formula; symmetry; case; theory; remark; result
CaMgAu₂; R3̄m, No. 166; (112̄0) surface, 4.7 Å film; r2SCAN meta-GGA; -; work function 2.94 eV
IrPd3Ni4Si8; Cm; neutral Pd interstitial, 32-atom cell; DFT-LDA; -; density of states within about 0.4 eV of the Fermi level 0.290 states/eV per atom
CrFePd₂Pt₄; P4/mmm, No. 123; -; MACE-MPA-0 (machine-learned potential); -; "shear modulus (Hill average) 92.36 GPa; Young's modulus (Hill average) 242.4 GPa; elastic constant C11 357.2 GPa; elastic constant C12 123.1 GPa; elastic constant C13 169.4 GPa; elastic constant C33 301.6 GPa"
Sc₂Pt₈As; P4/mmm, No. 123; Ge dopant on an As site, 1 in 4; SevenNet-l3i5 (machine-learned potential); -; substitution energy -0.44 eV
rock-salt ZrN; Fm-3m; neutral H interstitial, 32-atom cell; GGA-PBEsol; -; density of states within about 0.4 eV of the Fermi level 0.302 states/eV per atom
PtCoRh3Ni3; Pmm2; -; r2SCAN meta-GGA; -; magnetic moment 0.97 μB per atom
BaCuMnSe₃; Cmcm, No. 63; (110) surface, 3.8 Å film; optB88-vdW; -; largest spin moment on one atom 3.946 μB
Zr₂ZnAl; -; film, in (010) orientation,, about 8 Å thick (on the ordered crystal's own axes), with Mg for the outermost Al; GGA-PBEsol; -; work function 3.38 eV
CdZn₃S₄; Cm, No. 8; (010) surface, 9.6 Å film; DFT-LDA; -; electron affinity 4.07 eV
Ir2CoPt; P4mm; -; GGA-PBEsol; -; lowest optical phonon at the zone centre (negative if imaginary) 95.41 cm⁻¹
KLiCd3O4; Cm; -; HSE06 hybrid DFT; -; "theoretical widest gap near the Fermi level 2.049 eV; theoretical gap between filled and empty levels 2.049 eV"
Hf2MoPd; P4/mmm; (110) surface, 9.3 Å film; HISS; doubtful: it includes the strain energy of another functional's geometry; surface energy 2.29 J/m²
Hf₅Zr₃C₈; P3m1, No. 156; W dopant on a Zr site (site 2 of 3), 1 in 9; r2SCAN meta-GGA; -; "lattice constant a 3.311 Å; lattice constant c 21.11 Å; mean distance from the doped site to its 6 nearest neighbours 2.236 Å; change in volume per atom -1.087 %"
K₃Nb₂BiO₉; P3̄m1, No. 164; neutral vacancy on the K sublattice (site 1 of 2), 30-atom cell, from the pure elements; r2SCAN meta-GGA; -; formation energy 5.13 eV
VPt2Pd6; Fmmm; (100) surface, 3.8 Å film; HSE06 hybrid DFT; -; work function 4.98 eV
Sr₃Cu₂AgZn₃; P6̄2c, No. 190; -; HSE12s; doubtful: it includes the strain energy of another functional's geometry; energy of mixing from SrAgZn and SrCuZn in the P-62m structure 0.662 meV/atom